DFT results

AgNiF3 (Cmmm) by r²SCAN+U -> net magnetization 0.00 μB/atom
Rb3(BF4)F2 (P-42_1m) by r2SCAN -> calculated energy band gap 5.94 eV
LaTeI (Pmmn) by r²SCAN+rVV10 -> net magnetization 0.00 μB/atom
CrSe (P4/nmm) by LDA (remark: the magnetic order is undecided) -> largest site-resolved magnetic moment 0.31 Bohr magnetons, spontaneous magnetization 0.11 T, unsigned degree of spin polarisation at EF 56 %, energetic preference for ferromagnetism over the lowest-lying alternative ordering 0.0 meV per magnetic atom; vs measured: CrSe (phase not stated): ordered moment 2.9 μB (for Cr, in the basal plane, only the component perpendicular to c; non-collinear umbrella structure, total moment is larger, neutron diffraction)
SrSnF6 (R-3) by r2SCAN -> formation energy per atom -3.32 eV atom⁻¹
PbZn2O4 (Imma) by r2SCAN -> net magnetization 0.00 μB/atom
As2O (Pmmn) by r²SCAN+rVV10 -> net magnetization 0.00 μB/atom
CsVO2 (I-42d) by r²SCAN+U+rVV10 -> volume per atom 18.4 A^3/atom